Computed values

TASK run on Hf2PtSe4Te2 [Cm, #8], two-dimensional structure, 2 layers (remark: doubtful) finished: electron affinity = 4.5 eV
r²SCAN+SOC run on Ir2AuZn3 [P4/mmm], (110) surface, 4.4 Å film (remark: doubtful: it includes the strain energy of another functional's geometry) finished: surface energy = 1.5 J/m2
MS-B86bl run on IrCu [C2/m], (100) surface, 17.1 Å film finished: density of states within about 0.2 eV of the Fermi level = 1.200 states/eV per atom
DFT (PBEsol) run on ordered NbAs0.5P0.5 [Imm2, #44] finished: formation energy = -0.9 eV/atom
MS2 run on Be8Se5O3 [Cm, #8] (remark: doubtful: the cell and its end members may not have kept one structure) finished: energy of mixing from BeO and BeSe in the P63mc structure = 315.8 meV/atom
DFT (r2SCAN) run on BaSr2AlO4F [I4/mcm, #140], Zn dopant on an Al site (ZnAl), 1 in 4 finished: net spin moment of the cell = 1 μB, largest spin moment on one atom = 0.199 μB
r²SCAN+SOC run on Ag3CuAl2 [P3m1], Si substituting for Al (site 2 of 2), 1 in 8 (remark: doubtful: it includes the strain energy of another functional's geometry) finished: substitution energy = 0.8 eV
hybrid DFT (HSE06) run on KRb3Li4Te4 [I4mm] finished: computed band gap = 3.1 eV